DFT-r2SCAN run on Ca₄O₁₉Ta₆ (I23) finished: formation enthalpy = -3.19 eV/atom
r2SCAN+rVV10 run on CaGe₂ (P-3m1) finished: formation enthalpy = -0.55 eV/atom
DFT-HSE06 run on B₂CaGeO₆ (R-3) finished: formation enthalpy = -2.48 eV/atom
DFT-PBEsol run on MoCoP2 (P63/mmc) finished: formation enthalpy = -0.74 eV/atom
DFT-r2SCAN run on AlGdO₃ perovskite (Pnma) finished: formation enthalpy = -3.58 eV/atom; vs expt.: formation enthalpy -1785 kJ/mol (perovskite, 298 K)
DFT-r2SCAN run on K2ZnS2 (Ibam) finished: formation enthalpy = -1.27 eV/atom
DFT-r2SCAN run on Al₃Y₂ (Immm) finished: formation enthalpy = -0.47 eV/atom
r2SCAN+rVV10 run on MgN₅Ti₄ (Immm) finished: formation enthalpy = -1.88 eV/atom
DFT-r2SCAN run on Ca₆MnN₅ (P6₃/mcm) finished: formation enthalpy = -1.02 eV/atom
r2SCAN+rVV10 run on trigonal Cl₉Cs₃Sb₂ (P-3m1) finished: formation enthalpy = -1.72 eV/atom
DFT-r2SCAN run on Ag16Cu8RuO4(PO4)7 (P1) finished: formation enthalpy = -1.14 eV/atom
r2SCAN+rVV10 run on AgBaLaSe₃ (Cmcm) finished: formation enthalpy = -1.87 eV/atom
optB86b-vdW run on OSn (Cmce) finished: formation enthalpy = -1.29 eV/atom; vs expt.: OSn (romarchite, P4/nmm): formation enthalpy -285.8 kJ/mol
DFT-PBEsol run on Ag₁₆Mg₇O₃₂Te (I-4) finished: formation enthalpy = -0.76 eV/atom
r2SCAN+rVV10 run on AgAl₂CuSe₂Te₂ (C2) finished: formation enthalpy = -0.53 eV/atom
DFT-r2SCAN run on B₈F₃₂Ga₇Ni (P1) finished: formation enthalpy = -2.58 eV/atom
DFT-r2SCAN run on Ba₂Mg₆Si₃ (C2/m) finished: formation enthalpy = -0.14 eV/atom
r2SCAN+rVV10 run on Rb₃SbSe₃ (P2₁3) finished: formation enthalpy = -1.13 eV/atom
DFT-r2SCAN run on YPtAl (Pnma) finished: formation enthalpy = -1.24 eV/atom
DFT-r2SCAN run on AgRbTe₃Zr (P2₁/m) finished: formation enthalpy = -0.97 eV/atom
DFT-r2SCAN run on InIrO₄ (P2₁/c) finished: formation enthalpy = -1.22 eV/atom
DFT-r2SCAN run on BaF₆Ir (R-3) finished: formation enthalpy = -2.73 eV/atom
DFT-r2SCAN run on CdNZr₂ (P6₃/mmc) finished: formation enthalpy = -1.07 eV/atom
DFT-r2SCAN run on In₆LaY (P4/mmm) finished: formation enthalpy = -0.56 eV/atom